Calculated properties

Within LAK on r2SCAN geometries, a Ga atom (bonded to 4 O; 3.41 Å from the defect) at an O vacancy holding two H (charge 0; as two H on metals; the missing O was bonded to 3 In and 1 Ga; nearest metals Ga at 1.9 Å, In at 2.3 Å, In at 2.4 Å, In at 2.8 Å and In at 3.6 Å) in amorphous InGaZnO4 of low density (5.53 g/cm³) (remark: such values missed their lab check; a learned potential made the glass; includes a lasting rearrangement of the glass) is found to have a quadrupole coupling C_Q of ⁷¹Ga of -11.8 MHz.
A Ga atom (with a share of the trapped electrons; neighbours O at 1.89, 1.89 and 1.92 Å; nearest metal Ga at 2.44 Å; 2.37 Å from the defect) at interstitial H (charge -1; as a hydroxyl; nearest metals Ga at 2.4 Å, Ga at 2.5 Å, Ga at 2.5 Å, Ga at 2.6 Å and Ga at 2.7 Å) in a-Ga2O3 was studied in r2SCAN (remark: such values missed their lab check; a learned potential made the glass; metals trap two of the electrons, and in HSE06 such forms are almost never as stable as charge +1; includes a lasting rearrangement of the glass), where its quadrupole coupling C_Q of ⁷¹Ga equals -32.1 MHz and its field-gradient asymmetry η equals 0.32.